First-principles data

GFN1-xTB (tight binding) run on HfSi5C6 (P3m1, trigonal) finished: lowest optical phonon frequency at Γ (imaginary shown as negative) = 47.47 cm-1
MEAM (force field) run on omega-phase titanium, +3% biaxial strain in the (10-10) plane, other dimensions held finished: lowest optical phonon frequency at Γ (imaginary shown as negative) = 83.77 cm-1
MACE-MPA-0 (machine-learned potential) run on ZrW2 (Fd-3m, cubic), -1.2% biaxial strain in the (001) plane finished: lowest optical phonon frequency at Γ (imaginary shown as negative) = 96.19 cm-1
PET-OMat-S (machine-learned potential) run on akimotoite (magnesium metasilicate) (R-3, rhombohedral), -1% uniaxial strain along [0001] finished: lowest optical phonon frequency at Γ (imaginary shown as negative) = 274.2 cm-1
DFT (LDA) run on Sn2CGe (P3m1) finished: lowest optical phonon frequency at Γ (imaginary shown as negative) = 52.90 cm-1
MACE-MPA-0+D3(BJ) (machine-learned potential) run on beta-silicon nitride (P6_3/m, hexagonal) finished: lowest optical phonon frequency at Γ (imaginary shown as negative) = 173.4 cm-1
DFT-PBE run on ordered CdSe0.5S0.5 (Pmn2_1, orthorhombic), +0.5% biaxial strain in the (001) plane finished: lowest optical phonon frequency at Γ (imaginary shown as negative) = 38.45 cm-1
DFT (LDA) run on wurtzite Si0.5Ge0.5, -2.4% uniaxial strain along [11-20] finished: lowest optical phonon frequency at Γ (imaginary shown as negative) = 70.78 cm-1
MACE-MPA-0+D3(BJ) (machine-learned potential) run on As2S2Te (I4_1md, tetragonal) finished: lowest optical phonon frequency at Γ (imaginary shown as negative) = -30.46 cm-1
DFT-PBE run on AsSbSeTe2, sheet finished: lowest optical phonon frequency at Γ (imaginary shown as negative) = 32.61 cm-1
PET-OMat-S (machine-learned potential) run on nitratine (NaNO3) (R-3c), at 4 GPa finished: lowest optical phonon frequency at Γ (imaginary shown as negative) = 59.64 cm-1
MACE-MPA-0 (machine-learned potential) run on Zr2SnHfO8 (I-42m, tetragonal) finished: lowest optical phonon frequency at Γ (imaginary shown as negative) = 34.95 cm-1
DFT-PBEsol run on ordered Hf0.5Zr0.25Ti0.25O2 (P-42m, tetragonal), -1.5% biaxial strain in the (001) plane finished: lowest optical phonon frequency at Γ (imaginary shown as negative) = 98.20 cm-1
MACE-MPA-0 (machine-learned potential) run on Al4TeSeS2 (Fmm2) (remark: doubtful: it relaxed to a cell whose proportions differ from the given one's by over 8%) finished: lowest optical phonon frequency at Γ (imaginary shown as negative) = -112.7 cm-1
CHGNet 0.3.0 (machine-learned potential) run on Al2NP (R3m, rhombohedral), -1.5% biaxial strain in the (0001) plane (remark: doubtful: it relaxed to a cell whose proportions differ from the given one's by over 8%) finished: lowest optical phonon frequency at Γ (imaginary shown as negative) = 113.6 cm-1
DFT-PBEsol run on PbSi5Ge6 (C2) finished: lowest optical phonon frequency at Γ (imaginary shown as negative) = 55.95 cm-1
PET-OMat-S (machine-learned potential) run on CuInSTe (I212121) finished: lowest optical phonon frequency at Γ (imaginary shown as negative) = 54.95 cm-1
PET-OMAD-S (machine-learned potential) run on sodium bismuth sulfide (R-3m, rhombohedral), -0.5% biaxial strain in the (0001) plane finished: lowest optical phonon frequency at Γ (imaginary shown as negative) = 94.23 cm-1
SevenNet-l3i5+D3(BJ) (machine-learned potential) run on NaMg2Ta3O10 (P4/mmm, tetragonal) finished: lowest optical phonon frequency at Γ (imaginary shown as negative) = -162.4 cm-1
PET-OMat-S (machine-learned potential) run on ordered In0.4Al0.6P0.2Sb0.8 (R3m, rhombohedral) finished: lowest optical phonon frequency at Γ (imaginary shown as negative) = 27.83 cm-1
PET-OMat-S (machine-learned potential) run on HfNb2MoN4 (P2/m, monoclinic) finished: lowest optical phonon frequency at Γ (imaginary shown as negative) = -80.99 cm-1
DFT-PBE run on cubic barium zirconate finished: lowest optical phonon frequency at Γ (imaginary shown as negative) = 98.98 cm-1
MACE-MPA-0 (machine-learned potential) run on Sb4O4SeTe (C2/m, monoclinic) finished: lowest optical phonon frequency at Γ (imaginary shown as negative) = -93.56 cm-1
PET-OMat-S (machine-learned potential) run on InGa4Bi5 (R3m) finished: lowest optical phonon frequency at Γ (imaginary shown as negative) = 17.69 cm-1